DFT results

[B3LYP-D4/C-PCM] second intermediate in the aqueous cleavage of the Si-N bond of Si(OSiH3)(NH2)2-NHSiH3 (a cluster model of silicon oxynitride) by water, 3 further explicit waters, in pure water, associative path; at this point: adduct: r(Si–N_leaving) = 1.989 Å
[rev-vdW-DF2//r2SCAN+rVV10] otherwise clean Ge(001)-2×1, strained by −3.0% in its plane, reaction H* + H* → H2(g) (recombinative desorption) at neighbouring atoms of two dimers in one row (Ge-H and Ge-H), 2.41 nm² cell (remark: r2SCAN+rVV10 missed its lab check on barriers; a state with two lone dangling bonds may have a lower, spin-polarized form): activation barrier = 0.95 eV, reverse barrier height with respect to the products in their adsorbed state = 0.52 eV
[harmonic transition-state theory on RPBE//rev-vdW-DF2] (CH₃)₂NNH₂* + O* → CH₃N(CH₂)NH₂* + OH* on W(110): common logarithm of the rate constant of the forward reaction in s⁻¹ per site, at 200 °C and unit coverages = -2.8, common logarithm of the rate constant of the forward reaction in s⁻¹ per site, at 300 °C and unit coverages = -0.1, common logarithm of the rate constant of the forward reaction in s⁻¹ per site, at 400 °C and unit coverages = 1.7, log₁₀(k_−1/s⁻¹), reverse step, per site with θ = 1 for each reacting adsorbate, T = 300 °C = 5.1
[HISS] amorphous indium gallium oxide (In:Ga = 3:1 in atomic ratio) with interstitial oxygen, where, in charge state 0, a peroxide bond joins an O lying 2.04 Å from Ga and 2.14 Å from In to an O lying 2.16, 2.32 and 2.40 Å from three In atoms, EF at the conduction band bottom, referenced to half the energy of O₂ (remark: a learned potential made the glass; not checked against measurements, and a related check on crystals missed; a single hole may be bound too weakly; one site in one model): ΔEf (charge -1) = 0.51 eV
[scalar-relativistic CCSD(T)] neon–strontium neutral-atom pair in isolation, lowest-energy state found, with respect to the isolated atoms (remark: not checked against measurements): interaction energy ΔE_int at 3 Å = 0.167 eV, interaction energy ΔE_int at 3.25 Å = 0.111 eV, interaction energy ΔE_int at 3.5 Å = 0.072 eV
[HSE06-D3(BJ)//r2SCAN+rVV10] 4H-SiC(0001) with bilayer-height steps and H termination away from the reaction site, reaction Al(CH3)3(g) → Al(CH3)2* + CH3* (dissociative adsorption) at two neighbouring atoms of a step's edge (bare C and bare C), in-plane supercell area 2.62 nm² (remark: r2SCAN+rVV10 missed its lab check on barriers; a barrierless path may exist; a lower path may exist; a spin crossing wasn't calculated; its electronic state is in doubt): barrier height referenced to the adsorbed state = 1.18 eV, transition-state energy relative to the separated reactants = 0.56 eV, reverse activation barrier Ea(rev) = 4.24 eV, energetic span δE, max(Ej − Ei) with state j after state i = 1.18 eV
[DFT-r2SCAN] hexagonal gallium nitride, Hᵢ–Nᵢ center, net charge 0 e: QTAIM charge of a single N atom 2.7 Å away from the defect centre = -1.61 e, QTAIM charge of a single Ga atom 2.8 Å away from the defect centre = 1.61 e, QTAIM charge of a single N atom 2.8 Å away from the defect centre = -1.61 e, QTAIM charge of a single Ga atom 2.9 Å away from the defect centre = 1.61 e, QTAIM charge of a single Ga atom 3.0 Å away from the defect centre = 1.61 e, QTAIM charge of a single Ga atom 3.2 Å away from the defect centre = 1.62 e
[HSE06 on r2SCAN+rVV10 geometries] Al_Hf + V_O complex at the (010)-plane 180° domain wall in Pca2₁ orthorhombic HfO₂, wall without tetragonal-mode reversal or polar-layer shift, moving with O kept inside its metal tetrahedron, one q = +1 complex per 53 Å² of wall, located at (0, 0, 0) and (-0.25, -0.25, -0.25) in the non-polar parent cell, 3-fold O site (remark: not checked against measurements; the defect partly reverses its neighbours; the wall slides freely from some places; only estimated from the clean wall's barrier; uncorrected for its images' field, which can attract the wall): overall activation energy for the domain wall to cross the defect, easier direction = 1.116 eV, overall barrier to wall passage through the defect, higher-barrier direction = 1.722 eV
[HSE06 (relaxed in HSE06)] peroxy linkage formed by self-trapped holes (charge state +2) in an amorphous oxide of In and Zn in the atomic ratio 1:3, on atoms within a few angstroms of one oxygen site at the valence band top, originally bonded to zinc at 1.93 and 2.03 Å and indium at 2.09 Å (remark: a learned potential made the glass; not checked against measurements, and a related check on crystals missed; one site in one model): effective U of the defect = -0.48 eV
[DFT-r2SCAN] In₂O₃ with an amorphous structure, O atom (bonded to 3 In; 3.25 Å from the defect) at an O vacancy (charge 0; the missing O was bonded to 4 In; nearest metals In at 1.8 Å, In at 2.0 Å, In at 2.6 Å, In at 3.0 Å and In at 3.7 Å) (remark: not checked against measurements; a learned potential made the glass; it may ionize in a larger cell; with the core hole its sign may differ): O 1s BE shift (initial state only) vs. mean O BE of the defect-free film = -0.33 eV, O 1s binding energy shift without final-state effects, relative to the same atom in the absence of the defect = -0.05 eV
[DFT-r2SCAN] low-density amorphous InGaZnO₄ (5.24 g/cm³), In atom (neighbours O at 2.05, 2.09, 2.13 and 2.29 Å; nearest metal Zn at 3.07 Å; 3.71 Å from the defect) with the most spin in its sphere at an O vacancy holding one H (charge 0; as H on metal; the missing O was bonded to 1 In, 1 Ga and 1 Zn; nearest metals Zn at 1.9 Å, In at 2.3 Å, Ga at 3.2 Å, In at 3.7 Å and In at 3.8 Å) (remark: not checked against measurements; a learned potential made the glass; it may ionize in a larger cell; this method's Ga and In couplings were 30 to 70% too small in two measured radicals; the isotropic part lacks core polarization; this form is never the stable one in HSE06): Fermi contact term for ¹¹⁵In = 2943 MHz, ¹¹⁵In hyperfine interaction along the principal axis of weakest coupling = 2917 MHz, principal hyperfine parameter Aii of ¹¹⁵In (second largest in magnitude) = 2920 MHz, largest-magnitude principal value of the ¹¹⁵In hyperfine tensor = 2991 MHz
[HSE06 on r2SCAN geometries] Si₃Ge (space group P-4m2) with 4.17% of the Si atoms replaced by Sb (1.5×10²¹ cm⁻³), ordered alloy, periodic array of neutral dopants, site beside 2 Si and 2 Ge, at the undoped r2SCAN lattice, site symmetry mm2, no spin-orbit coupling (remark: not checked against measurements; another form is close in energy, and other methods may prefer it; the sampled k-points may miss some valleys): EF relative to the CB edge = 0.534 eV